Simulation summary

a free-standing (011) film of 8 cation layers cut from polar orthorhombic (Pca21) Hf0.5Zr0.5O2, polar axis c, Hf and Zr in alternate planes, with 3 × (O replaced by 2 F) on each face per 37 Å² cell | r²SCAN+rVV10 (remark: not checked against measurements) | mean bond length in cation plane 7 from the P+ surface 2.142 Å | mean bond length in cation plane 8 from the P+ surface 2.051 Å
isolated slab with 8 metal-atom layers built from bulk ferroelectric Pca21 ZrO₂ in the (011) orientation, c-axis polarization, 1 HCl added to each side of the slab, in-plane cell area 38 Å² | r²SCAN+rVV10 (remark: not checked against measurements; it may have no barrier to the lower form; only metastable) | mean bond length in cation plane 7 from the P+ surface 2.135 Å | mean bond length in cation plane 8 from the P+ surface 2.149 Å
isolated slab with 8 metal-atom layers built from bulk ferroelectric Pca21 HfO₂ in the (011) orientation, c as the polar axis, uptake of 4 H₂O per surface plus transfer of 1 H⁺ from the positive to the negative surface, cell area 37 Å² | r²SCAN+rVV10 (remark: not checked against measurements) | mean bond length in cation plane 7 from the P+ surface 2.133 Å | mean bond length in cation plane 8 from the P+ surface 2.121 Å